When the gas-phase dissociative ionization e⁻ + Mo(NtBu)H2 → MoH2⁺ (rearranged) + NtBu + 2 e⁻ is calculated with B2GP-PLYP-D3(BJ)//ωB97X-D3(BJ) (remark: not checked against measurements), the thermochemical reaction threshold ΔE(0 K) is 11.76 eV.
When F_i in tetragonal CuAl2 (copper dialuminide) (space group I4/mcm, no. 140) (lowest-energy site, F coordinated by 2 Al) is calculated with r2SCAN (remark: rough, from a coarse k-mesh), the trace of the relaxation volume tensor is 11.6 Å^3.
We ran rev-vdW-DF2//r2SCAN+rVV10 on the reaction BH3(g) → BH2* + H* (dissociative adsorption; BH2 goes to the Ge atom and H to the Si atom) at the two atoms of one dimer (bare Ge and bare Si) on clean Ge(001)-2×1 (2.56 nm² cell) (remark: not checked against measurements; other bonds change too) and found that its E_rxn (product vs. separated reactants) is -1.67 eV.
We ran r2SCAN on HSE06 geometries on Ta_i in monoclinic hafnium oxide (charge +2, spin 1/2, about C1 symmetry, nucleus: O with 3 Hf at 2.11 to 2.32 Å and 1 Ta at 2.19 Å, 2.19 Å from the atom with the most spin) (remark: the sign means little, as η is near 1) and found that its ¹⁷O quadrupole coupling constant is 2.56 MHz.
When a vacancy of In in InGaZnO4 (space group P2/m) (Ga and Zn ordered in rows, charge 0, spin 1/2, on the In site with 6 O at a mean 2.19 Å, about C1 symmetry, nucleus: In with 6 O at 2.08 to 2.39 Å, 3.13 Å from the atom with the most spin) is calculated with r2SCAN on HSE06 geometries (remark: the state is in doubt; the isotropic part lacks core polarization), the isotropic hyperfine coupling constant a_iso for ¹¹⁵In is -28.0 MHz and the axial hyperfine parameter b for indium-115 (with A∥ = a + 2b) is -0.56 MHz.
When an inhibitor layer of acetic acid (bound by AcOH + H* → C2H3O2* + H2) on Si(100)-(2×1) with two H per dimer, one on each dimer atom (1.18 nm² of surface per supercell) is calculated with r2SCAN+rVV10 (remark: this method missed its lab check on layers' densities and losses; this layer may not form), the reaction energy per added molecule from 5.1 to 5.9 per nm² is -0.69 eV and the reaction energy per added molecule from 5.9 to 6.8 per nm² is -0.77 eV.
When the reaction SiF2N(CH3)2* → SiFN(CH3)2* + F* on Si-terminated C54-TiSi2(111) is calculated with r2SCAN+rVV10//rev-vdW-DF2 (remark: not checked against measurements), the surface reaction energy ΔE, each adsorbate in its own cell is 0.94 eV.
When gaseous Si5H12 (name: neopentasilane) is calculated with CCSD(T)//ωB97X-D3(BJ) (remark: not checked against measurements), the adiabatic EA is 0.17 eV and the VDE (anion) is 1.39 eV.
When the gas-phase reaction HfCp2(OEt)2 → HfCp2(OEt) + OEt is calculated with a collision-limit estimate on r2SCAN-D4//PBE0-D3(BJ) (remark: not checked against measurements), the log10 k∞ (s⁻¹), upper bound, 200 °C is -22.8, the log10 k∞ (s⁻¹), upper bound, 300 °C is -15.1 and the log10 k∞ (s⁻¹), upper bound, 400 °C is -9.8.
We ran r2SCAN with HSE06 band edges on As_i in rhombohedral Pb2ZrTiO6 (PZT 50/50) (space group R3m, no. 160) (dopant-favourable growth limit, μ_As − μ_As(elemental) = -0.07 eV) (remark: a lower state may be missing; not checked against measurements) and found that its formation energy in the +4 charge state with the Fermi level at the valence band maximum is -4.00 eV, its formation energy in the +3 charge state with the Fermi level at the valence band maximum is -2.54 eV, its formation energy in the +2 charge state with the Fermi level at the valence band maximum is -0.20 eV, its formation energy in the +1 charge state with the Fermi level at the valence band maximum is 2.29 eV, its formation energy in the 0 charge state with the Fermi level at the valence band maximum is 5.30 eV and its formation energy in the -1 charge state with the Fermi level at the valence band maximum is 7.53 eV.
We ran LAK on r2SCAN geometries on a Zn atom (bonded to 4 O; 3.53 Å from the defect) at interstitial H (charge -1; as H on metal; nearest metals In at 1.8 Å, Ga at 1.9 Å, In at 2.8 Å, In at 3.0 Å and In at 3.2 Å) in a-In–Ga–Zn–O with cation ratio In:Ga:Zn = 3:1:1 (remark: such values missed their lab check; a learned potential made the glass; usually not the lowest form at this charge) and found that its ⁶⁷Zn quadrupolar coupling constant C_Q is 37.5 MHz.
We ran a mean-field microkinetic model on RPBE//rev-vdW-DF2 (worse than guessing on published processes) on thermal ALD of IrSi on Si-terminated IrSi(011) (axes b < a < c) from IrCl(CO)3, then SiH3N(CH3)2 (doses: 10 Pa for 2 s then 100 Pa for 10 s, with 5 s purges) (remark: this model missed its lab check; growth from the precursor alone may be false; the model has no sink for the precursor's carbon, so any that stays limits growth; some by-products' volatility is assumed; no growth of IrSi; that may be false, as this functional puts deposition too far uphill; not yet steady) and found that its net growth per cycle (GPC) of Ir at 100 °C is 0.00 atoms/nm² and its net growth per cycle (GPC) of Si at 100 °C is 0.00 atoms/nm².